Calculated properties

decomposition of adsorbed Al(CH<sub>3</sub>)Cl to adsorbed AlCl and adsorbed CH<sub>3</sub> on Al/Sc-terminated Al<sub>3</sub>Sc(111) | RPBE//rev-vdW-DF2 (remark: this method puts whole depositions too far uphill) | reaction energy (each species adsorbed separately): 0.36 eV
gaseous CuF(OH)⁺, triplet, cation of: fluoro(hydroxo)copper | ωB97M-V//ωB97X-D3(BJ) (remark: the singlet is spin-contaminated, so the true gap is probably about twice this; a ground state's spin is unsure) | electronic energy of the singlet relative to the triplet: 0.04 eV
polar orthorhombic (Pca21) Hf0.5Zr0.5O2 with In on 12.5% of the cation sites and compensating vacancies on 3.12% of the O sites, stress-free, one quasi-random Hf14Zr14In4O62 cell, single domain, axis 1 the long one and 3 along the polarization as counted from fluorite | PBEsol (remark: not checked against measurements) | elastic constant C11: 309 GPa | elastic constant C22: 365 GPa | elastic constant C33: 371 GPa | elastic constant C23: 130 GPa | elastic constant C13: 105 GPa | elastic constant C12: 132 GPa
amorphous Ga-Zn oxide (Ga:Zn = 5:1), O vacancy holding one H (charge 0; as H on metal; the missing O was bonded to 3 Ga; nearest metals Ga at 1.6 Å, Ga at 1.7 Å, Ga at 1.9 Å, Zn at 3.2 Å and Ga at 3.3 Å) | LAK on r²SCAN geometries (remark: not checked against measurements; a learned potential made the glass; this form is never the stable one in HSE06) | standard deviation of the whole ESR pattern from In, Ga and H hyperfine splittings: 72.8 mT | standard deviation of the whole ESR pattern from In, Ga and H hyperfine splittings (without the nucleus that adds most): 27.5 mT | participation ratio of the spin (as a share of a cell of about 170 atoms): 0.044
[Zr(C<sub>2</sub>H<sub>4</sub>NO<sub>2</sub>)(OH)<sub>4</sub>]⁻ in aqueous solution, distorted octahedral, singlet, ligand bound by 1 amine N and 1 carboxyl O; ligand, in any protonation state: glycinate | B3LYP-D4/C-PCM with no outer waters | bond length from Zr to the ligand's carboxyl O: 2.243 Å | bond length from Zr to the ligand's amine N: 2.442 Å | shortest bond length from Zr to hydroxide: 2.037 Å | longest bond length from Zr to hydroxide: 2.059 Å
F_O in amorphous In-Ga-Zn-O (In:Ga:Zn = 1:1:4) | DD-PBE0 (remark: a learned potential made the glass; not checked against measurements; the sites that gave a value needn't be typical) | standard deviation over sites of the reaction energy of filling the O vacancy (from ½F2, charge 0 when empty and +1 when filled, Fermi level at the conduction band minimum): 0.30 eV | standard deviation over sites of the reaction energy of filling the O vacancy (from ½F2, charge +2 when empty and +1 when filled, Fermi level at the conduction band minimum): 0.19 eV
surface reaction CH<sub>3</sub>N(CH<sub>2</sub>)CCHN(CH<sub>2</sub>)CH<sub>2</sub>* → CH<sub>3</sub>N(CH)CCHN(CH<sub>2</sub>)CH<sub>2</sub>* + H* on the Ni-terminated δ-Ni<sub>2</sub>Si(100) surface (axes b < a < c) | r²SCAN+rVV10//rev-vdW-DF2 (remark: the same calculation in rev-vdW-DF2 missed its lab check) | activation barrier from the adsorbed reactant: 0.51 eV
C [Fd-3m], Mo on C's site, charge +1, 1 unpaired electron, no free-carrier scattering, 1e20 defects/cm³, 300 K, relaxation-time approximation | r²SCAN + T-matrix and Boltzmann transport (remark: this method missed its lab check on dopants that give free carriers; leaves out scattering by the defect's spin or reorientation; rough, as its electronic state depends on the k-points) | phonon frequency (below which 50% of the heat is carried): 13 THz | phonon mean free path (below which 50% of the heat is carried): 94 nm
the reaction Ni(dmap)* → Ni(CH3N(CH3)CH2C(CH3)O)* + H* on Ni/Si-terminated NiSi(111), dmap: 1-dimethylamino-2-propoxide | r²SCAN+rVV10//rev-vdW-DF2 (remark: this method puts whole depositions too far uphill) | reaction energy (each species adsorbed separately): 0.34 eV
MoSi2 [I4/mmm], As on Si's site at the stacking fault on (110), with a shift of 1/4[1-11] | PBEsol on r²SCAN geometries (remark: not checked against measurements) | segregation energy (on the site nearest the fault plane, negative if bound): 0.239 eV | segregation energy (on the lowest site near the fault, negative if bound): 0.041 eV
H-passivated Si(100)-2×1 with each dimer atom bonded to one H, reaction Ru(C6H6)(chd) → RuC12H14(H)* (in which its Ru-C bond parts, with what it took from the surface in brackets; Ru(C6H6)(chd) = (benzene)(1,3-cyclohexadiene)ruthenium), 1.18 nm² slab cell, gas phase at 10 Pa | transition-state theory on rev-vdW-DF2//r²SCAN+rVV10 (remark: this method missed its lab check on sticking probabilities; a lower path may exist; with estimated vibrations) | log10 of the rate constant of the reaction from the adsorbed state in s⁻¹ (250 °C): 0.9
SiMe3(NMe2) adsorbed on β-Si3N4(0001) with 6.0 NH2 and 6.0 NH per nm², coverage 0.67 per nm², intact | r²SCAN+rVV10 | net Bader charge on the adsorbate: 0.01 e | vacuum level shift on adsorption: -0.08 eV
Mo(110), with half a layer of O in threefold hollows (2×1), surface Mo atom (bonded to 2 O and 10 Mo, and to Cl of the adsorbate; 1.2 Å below the adsorbate-free surface's top heavy atom; one of 2 alike) beside reacted HfCl4 (split into Cl3Hf (on Mo and O) and Cl (on Mo)), coverage 0.89 per nm² | r²SCAN+rVV10 (remark: other products may be lower) | shortest bond length Mo-O: 1.99 Å | longest bond length Mo-O: 2.08 Å | shortest bond length Mo-Mo: 2.56 Å | longest bond length Mo-Mo: 3.19 Å | bond length Mo-Cl (to the adsorbate): 2.89 Å
wurtzite GaN [P6<sub>3</sub>mc, No. 186], V<sub>Ga</sub>-B<sub>Ga</sub> pair, spin-polarized, total moment 1 μB at charge state -2 and 0 μB at charge state -3 | DD-r²SCAN (remark: from an extrapolated curve; such barriers missed their lab check, and real ones can be far lower) | classical capture barrier from the configuration-coordinate curves (hole capture at charge -3): 1.70 eV
non-crystalline Si<sub>4</sub>O<sub>5</sub>N<sub>2</sub>, one HF molecule, guest in the most stable position of one cell, its centre 2.47 Å from the nearest atom of the empty glass, nearest guest–host pair H–O at 1.61 Å | PBE0-D3(BJ) on r²SCAN+rVV10 geometries (remark: not checked against measurements; a learned potential made the glass; for the intact gas, which may also react with the glass) | solution energy (from the free gas, negative if bound): -0.42 eV
one Ar atom on free-standing monolayer h-BN with a triangular nine-atom hole (six B and three N) whose 9 rim atoms each carry one H, at the TS for diffusion through the layer | r²SCAN+rVV10 | deformation energy of the sheet: 0.06 eV | net spin moment: 0.00 μB
a shorted capacitor of wurtzite Al0.67Sc0.33N (0001) between Ti-ended TiN(111) electrodes, 8 cation planes thick, ordered alloy with zigzag chains of the rarer cation, at +2% biaxial strain, rock-salt TiN strained to fit the film, abrupt single-domain model | TASK on r²SCAN+rVV10 geometries (remark: not checked against measurements) | out-of-plane electric field in the film (negative if it opposes the polarization): 6.8 MV/cm
aqueous Si(OH)<sub>3</sub>-N(CH<sub>3</sub>)<sub>2</sub> + HF<sub>2</sub>⁻ reaction (Si–N cleavage, SiCN cluster model), 3 additional explicit H₂O, etchant at 1 mol L⁻¹, associative reaction path | r²SCAN-D4/SMD//B3LYP-D4 (remark: this method missed its lab check; ωB97M-V's Si-N barriers are far below those from measured etch rates) | Gibbs energy barrier at 25 °C (largest rise from the reactants or any minimum reached first): 28.2 kJ/mol | log10 of the Eyring rate per bond in s⁻¹ (25 °C, 1 mol/L of etchant): 7.9
filled Re3B-type V<sub>3</sub>PN, (110) single crystal, transport along [1-10], fully diffuse surface scattering (p = 0) | r²SCAN + a Boltzmann size-effect model (remark: not checked against measurements; its bulk resistivity comes from a calculation that missed its lab check; the mean free path is too short for Boltzmann transport to be reliable) | square-wire resistivity at 295 K (5 nm wide): 128 μΩ cm | square-wire resistivity at 295 K (10 nm wide): 108 μΩ cm | square-wire resistivity at 295 K (20 nm wide): 98.8 μΩ cm
amorphous In-Ga-Zn oxide (In:Ga:Zn = 2:1:1), O atom (bonded to 1 In, 1 Ga and 1 Zn; 3.99 Å from the defect) at interstitial H (charge +1; as a hydroxyl; nearest metals In at 2.6 Å, Ga at 2.6 Å, In at 2.6 Å, Ga at 2.6 Å and In at 2.9 Å) | LAK on r²SCAN geometries (remark: such values missed their lab check; a learned potential made the glass; includes a lasting rearrangement of the glass; the sign means little, as η is near 1) | quadrupole coupling C_Q of ¹⁷O: -4.85 MHz
*Mo(CO)₄ → *Mo(CO)₃ + *CO on β-Mo₂N(001) (Mo/N-terminated) | harmonic transition-state theory on optB88-vdW//rev-vdW-DF2 (remark: the same calculation in rev-vdW-DF2 missed its lab check on barriers; the saddle has no imaginary mode on a rigid slab) | log10 of the backward rate constant in s⁻¹ (300 °C, per site at unit coverages): 8.8
dissociative electron attachment to gas-phase ZrF(OH)<sub>3</sub> yielding Zr(OH)<sub>3</sub>⁻ + F | PBE0-D3(BJ)//ωB97X-D3(BJ) (remark: not checked against measurements) | thermochemical threshold energy at 0 K: 6.33 eV
gaseous Ba(OH), name: hydroxobarium | PBE0-D3(BJ)//ωB97X-D3(BJ) (remark: not checked against measurements) | vertical ionization energy: 4.57 eV | adiabatic ionization energy: 4.52 eV | vertical electron affinity: 0.60 eV | adiabatic electron affinity: 0.62 eV | anion vertical detachment energy: 0.63 eV
reaction Ru(EtCp)2* + O* → Ru(cyclo[C(CHCH3)CHCHCHCH])(EtCp)* + OH* on Ru(10-11) | optB88-vdW//rev-vdW-DF2 (remark: this method puts whole depositions too far uphill) | reaction energy (each species adsorbed separately): -2.22 eV
amorphous InGaZnO4 of low density (4.75 g/cm³), Ga atom (bonded to 4 O; 3.10 Å from the defect) at interstitial H (charge -1; as a hydroxyl; nearest metals Zn at 2.4 Å, In at 2.5 Å, Zn at 2.5 Å, Zn at 2.9 Å and Ga at 3.1 Å) | r²SCAN (remark: such values missed their lab check; a learned potential made the glass; metals trap two of the electrons, and in HSE06 such forms are almost never as stable as charge +1) | quadrupole coupling C_Q of ⁷¹Ga: -22.4 MHz | field-gradient asymmetry η: 0.22
the reaction Ru(chd)(CO)3* → Ru(cyclo[CH2CHCHCHCHCH])(CO)3* + H* on Al-terminated RuAl(100), chd: 1,3-cyclohexadiene | optB88-vdW//rev-vdW-DF2 (remark: this method puts whole depositions too far uphill; an adsorbed state has a lower form, perhaps behind a barrier) | reaction energy (each species adsorbed separately): -0.52 eV
wurtzite-structure AlN with 33.3% of its cation sites occupied by In, +2% biaxially strained (0001) film, disorder represented by a single Al<sub>32</sub>In<sub>16</sub>N<sub>48</sub> SQS, concerted polarization flip through the flat-layered hexagonal structure | PBEsol (remark: not checked against measurements) | switching barrier: 367.4 meV per formula unit | energy of the reversed state relative to the start, with the dopants left in place: -0.2 meV per formula unit | spontaneous polarization (half the charge switched along c): 116.6 μC/cm²
Cu [Fm-3m, No. 225], substitutional As on the Cu site at the (111) intrinsic stacking fault | r²SCAN (remark: this method missed its lab check) | change in the fault energy per 1% of sites (estimated for a dilute random solution): -11.0 mJ/m²
a-HfO<sub>2</sub> (6.7 OH/nm²), full inhibitor layer of hexafluoroacetylacetone (enol) (bound by Hhfac + OH* → C5HO2F6* + H2O), grafting density 2.5 molecules/nm², 1.19 nm² simulation cell | r²SCAN+rVV10 (remark: one patch of a glass that a learned potential made) | highest occupied level of the slab (relative to vacuum): -6.00 eV | lowest unoccupied level of the slab (relative to vacuum): -4.02 eV
amorphous Al2O3 on amorphous SiO2, O atom (bonded to 2 Si at 1.61 to 1.62 Å with an angle of 125°; 1.3 Å into the amorphous SiO2 from the interface) in a stack | r²SCAN ΔSCF on HSE06 geometries (remark: atoms' shifts narrowly missed their lab check; one small model of the interface; includes this model's interface dipole) | core-level O 1s binding-energy shift (relative to the mean line inside the amorphous Al2O3): 0.61 eV
polar orthorhombic (Pca21) Hf0.5Zr0.5O2 with Ga on 12.5% of the cation sites and compensating vacancies on 3.12% of the O sites, (001) film at +2% biaxial strain, one quasi-random Hf14Zr14Ga4O62 cell | r²SCAN+rVV10 (remark: not checked against measurements; the polar phase is strongly distorted) | theoretical band gap (counting any defect levels): 4.2 eV
clean (110) facet of W, reaction LaCp3 → C15H14La* + H* (by C-H scission; LaCp3 = tris(cyclopentadienyl)lanthanum), surface cell area 1.13 nm² | r²SCAN+rVV10 (remark: this method missed its lab check on barriers; crowded by its periodic images) | transition-state energy (relative to the separated reactants): -3.49 eV